First-principles data

hydroxylated monoclinic ZrO2(-111), with 4.5 bridging OH per nm², reaction hexyne → C6H10* (in which its C bonds to the surface's O; hexyne = 3-hexyne), 1.33 nm² cell by r2SCAN+rVV10 -> Bader charge of the reacting Zr atom at the transition state 2.63 e, Bader charge of the reacting O atom at the transition state -1.24 e